DFT results

ZrIrPt2 in P4/mmm was studied in r2SCAN, where its plasma frequency equals 4.58 eV, its rms Fermi velocity equals 4.34 ×10⁵ m/s, its resistivity times mean free path equals 11.5 ×10⁻¹⁶ Ω m², its lowest plasma frequency equals 4.37 eV, its highest plasma frequency equals 4.98 eV and its resistivity times mean free path along best axis equals 9.20 ×10⁻¹⁶ Ω m². Sr2Au4Ge3As in P-4m2 was studied in r2SCAN, where its plasma frequency equals 4.27 eV, its rms Fermi velocity equals 6.19 ×10⁵ m/s, its resistivity times mean free path equals 18.3 ×10⁻¹⁶ Ω m², its lowest plasma frequency equals 3.08 eV, its highest plasma frequency equals 4.75 eV and its resistivity times mean free path along best axis equals 14.9 ×10⁻¹⁶ Ω m². Sr2NiRuO6 in Fm-3m was studied in r2SCAN+U, where its plasma frequency equals 1.77 eV, its rms Fermi velocity equals 1.89 ×10⁵ m/s, its resistivity times mean free path equals 30.4 ×10⁻¹⁶ Ω m² and its spin polarisation of current equals 100 %. Within r2SCAN, Hf6BAs2 in P-62m is found to have a plasma frequency of 2.62 eV, a rms Fermi velocity of 4.46 ×10⁵ m/s, a resistivity times mean free path of 33.5 ×10⁻¹⁶ Ω m², a lowest plasma frequency of 1.37 eV, a highest plasma frequency of 4.09 eV and a resistivity times mean free path along best axis of 14.0 ×10⁻¹⁶ Ω m². Within r2SCAN, intermetallic Ti6CrIr5 in Cmmm is found to have a plasma frequency of 4.11 eV, a rms Fermi velocity of 3.98 ×10⁵ m/s, a resistivity times mean free path of 12.6 ×10⁻¹⁶ Ω m², a lowest plasma frequency of 3.12 eV, a highest plasma frequency of 5.56 eV and a resistivity times mean free path along best axis of 7.15 ×10⁻¹⁶ Ω m². intermetallic MgIrSn in Pnma was studied in r2SCAN, where its plasma frequency equals 3.72 eV, its rms Fermi velocity equals 5.60 ×10⁵ m/s, its resistivity times mean free path equals 20.6 ×10⁻¹⁶ Ω m², its lowest plasma frequency equals 2.61 eV, its highest plasma frequency equals 4.91 eV and its resistivity times mean free path along best axis equals 11.8 ×10⁻¹⁶ Ω m². Within r2SCAN, Rh2CuSi (rhodium copper silicide) in Fm-3m is found to have a plasma frequency of 5.56 eV, a rms Fermi velocity of 6.60 ×10⁵ m/s and a resistivity times mean free path of 11.6 ×10⁻¹⁶ Ω m². Within r2SCAN+rVV10, SrCa2N (strontium calcium nitride) in R-3m is found to have a plasma frequency of 2.74 eV, a rms Fermi velocity of 3.95 ×10⁵ m/s, a resistivity times mean free path of 27.7 ×10⁻¹⁶ Ω m², a lowest plasma frequency of 1.25 eV, a highest plasma frequency of 3.24 eV and a resistivity times mean free path along best axis of 20.1 ×10⁻¹⁶ Ω m². Within r2SCAN, intermetallic La2HfCo9 in R-3m is found to have a plasma frequency of 2.80 eV, a rms Fermi velocity of 2.18 ×10⁵ m/s, a resistivity times mean free path of 17.4 ×10⁻¹⁶ Ω m², a lowest plasma frequency of 2.69 eV, a highest plasma frequency of 2.99 eV and a resistivity times mean free path along best axis of 17.3 ×10⁻¹⁶ Ω m². intermetallic ScHf3Mn8 in Cm was studied in r2SCAN, where its plasma frequency equals 2.08 eV, its rms Fermi velocity equals 2.07 ×10⁵ m/s, its resistivity times mean free path equals 25.5 ×10⁻¹⁶ Ω m², its lowest plasma frequency equals 1.84 eV, its highest plasma frequency equals 2.25 eV and its resistivity times mean free path along best axis equals 22.8 ×10⁻¹⁶ Ω m². Within r2SCAN, Hf2TaNbGe2 (hafnium tantalum niobium germanide) in Immm is found to have a plasma frequency of 4.43 eV, a rms Fermi velocity of 6.21 ×10⁵ m/s, a resistivity times mean free path of 16.4 ×10⁻¹⁶ Ω m², a lowest plasma frequency of 3.85 eV, a highest plasma frequency of 4.76 eV and a resistivity times mean free path along best axis of 15.0 ×10⁻¹⁶ Ω m². intermetallic La8ZnIn3 in Cmc2_1 was studied in r2SCAN, where its plasma frequency equals 1.25 eV, its rms Fermi velocity equals 1.29 ×10⁵ m/s, its resistivity times mean free path equals 44.2 ×10⁻¹⁶ Ω m², its lowest plasma frequency equals 1.09 eV, its highest plasma frequency equals 1.43 eV and its resistivity times mean free path along best axis equals 33.9 ×10⁻¹⁶ Ω m².